Computed values

- Al$_4$Ni (space group C2/m), P = 5 GPa: GGA-PBE average volume per atom 14.0 A^3/atom